Computed values

formula, symmetry, system, method, remark, result
m-HfO₂, -, "silicon–tin complex (Si_Hf–Sn_Hf), charge 0, atom: Sn with 6 O at 2.00 to 2.12 Å, part of the defect", r2SCAN ΔSCF, "such values missed their lab check, which had only other elements", ΔEB(Sn 3d) relative to Sn_Hf (q = 0) 0.05 eV; initial-state contribution to the Sn 3d core-level shift relative to substitutional Sn on the Hf site in charge state 0 -0.01 eV; Sn 3d XPS shift due to final-state effects (referenced to tin substituting for hafnium in the 0 charge state) 0.06 eV
Ge(110) surface with all other surface sites capped by H, -, "reaction SiH4(g) → SiH3* + H* (dissociative adsorption) at two bonded surface atoms (bare Ge and bare Ge), 1.36 nm² supercell", r2SCAN+rVV10, -, "d(Si–Ge) at the TS (bond formed) 2.83 Å; d(H–Ge) at the TS (bond formed) 1.65 Å; R(Si-H) in the transition-state geometry, bond broken 1.82 Å; lower bound on ν_imag at the transition state 292 cm^-1"
H₂O on clean InP(110), -, "not dissociated, surface concentration 0.68E14 cm-2", ωB97M-V//r2SCAN+rVV10, the same calculation in r2SCAN+rVV10 missed its lab check, E_ads (negative for stable adsorption) -0.94 eV
MeOH adsorbed on amorphous InGaZnO4 with 6.9 OH per nm², -, "not dissociated, surface concentration 0.86E14 cm-2", ωB97M-V//r2SCAN+rVV10, "not checked against measurements; one small patch, and a learned potential made the glass; the surface is metastable, as it has a lower form; at best metastable, as a reacted form is lower in r2SCAN+rVV10", E_ads (negative for stable adsorption) -0.97 eV
anatase-phase TiO₂ with 2 Ga substituted for Ti and 2 Li inserted interstitially in a cell of 8 formula units, -, "most stable ordering identified (P1̄), optimized at zero stress", PBEsol, not checked against measurements, frequency of the lowest optical mode at Γ in the 26-atom cell without LO-TO splitting 38 cm^-1; highest zone-centre optical phonon frequency in the 26-atom cell without LO-TO splitting 780 cm^-1
"P42/nmc ZrO₂ containing 3.12 cation% Y, 3.12 cation% Sc and compensating vacancies on 1.56% of O sites", -, "zero stress, one Zr₃₀YScO₆₃ special quasirandom structure (SQS)", r2SCAN, not checked against measurements, "shortest pseudocubic lattice parameter 5.100 Å; pseudocubic lattice parameter bpc, with apc ≤ bpc ≤ cpc 5.101 Å; largest pseudocubic lattice parameter 5.209 Å"
TiN(100) (clean surface), -, "Si atom (bonded to 4 H, and to N of the surface) of intact adsorbed SiH4, surface coverage 0.86 nm⁻²", RPBE ΔSCF on r2SCAN+rVV10 geometries, not checked against measurements, "Si 2p3/2 chemical shift from silicon bonded to 4 H in the free SiH₄ molecule, vacuum-referenced by adding the adsorbate-free surface's work function -3.12 eV"
gaseous LaCl2(NEtMe), -, name: dichloro(ethylmethylamido)lanthanum, ωB97X-D3(BJ), -, energy of zero-point vibrations 3.041 eV
one added water molecule (whole or as two hydroxyls) in amorphous Ga-Zn oxide (Ga:Zn = 1:1), -, "at a site beside a void where it rests at charge 0 as two hydroxyls, with O bonded to Zn at 2.10 Å, Zn at 2.16 Å, Ga at 2.16 Å, and O bonded to Ga at 1.88 Å, Zn at 2.17 Å, Zn at 2.44 Å, Fermi level at the conduction band minimum, against water vapour", HSE06, "a learned potential made the glass; not checked against measurements, and a related check on crystals missed; without dispersion; one site in one model", energy required to form the defect in charge state 0 -0.86 eV
α-quartz SiO₂, P3₂21, "carbon–carbon complex (C_O–C_Si), charge 0, C1 symmetry, local vibrational mode: the 3rd highest of 3, in a phonon gap", r2SCAN, -, squared amplitude of the normalised mass-weighted eigenvector on one O atom at a distance of 1.33 Å from the defect C 0.26; kinetic energy distribution (KED) fraction for the defect C atom that is nearest to C 0.20; squared amplitude of the normalised mass-weighted eigenvector on one O atom at a distance of 1.40 Å from the defect C 0.12; fractional contribution of a nearby silicon atom to the kinetic energy of the mode (greater of 2 such contributions) 0.11; E_kin(atom)/E_kin(mode) for the defect C nearest to O 0.10; fraction of the mode's kinetic energy on a nearby Si atom (smaller contribution of 2 such atoms) 0.06
the reaction Co(tmeda)Cl2* + Al(CH3)2* → Co(tmeda)Cl* + Al(CH3)2Cl* on Al/Co-terminated CoAl(110), -, tmeda: tetramethylethylenediamine, harmonic transition-state theory on r2SCAN+rVV10//rev-vdW-DF2, "the same calculation in rev-vdW-DF2 missed its lab check on barriers; the energy of spin polarization is rev-vdW-DF2's; may be too high, as its change with spin is borrowed; only an estimate, as no saddle converged; the slab's lower magnetic state isn't used", "200 °C forward rate constant per site at unit coverages, log10(k/s⁻¹) 11.0; 300 °C forward rate constant per site at unit coverages, log10(k/s⁻¹) 10.9; 400 °C forward rate constant per site at unit coverages, log10(k/s⁻¹) 10.8; log10 of the reverse rate coefficient in s⁻¹ per surface site at 300 °C, for unit coverages of the reacting species 4.2"
tetragonal P4mm BaTiO₃(001) ferroelectric capacitor with Pt(001) electrodes under short-circuit boundary conditions, -, "17 cation planes thick, ending in BaO, fcc Pt strained to fit the film, abrupt single-domain model, planes counted from the interface that the polarization points away from", r2SCAN+rVV10, not checked against measurements, mean Bader charge per cation in cation plane 13 1.56 e; mean Bader charge per cation in cation plane 14 2.28 e; mean Bader charge per cation in cation plane 15 1.57 e; mean Bader charge per cation in cation plane 16 2.27 e; mean Bader charge per cation in cation plane 17 1.54 e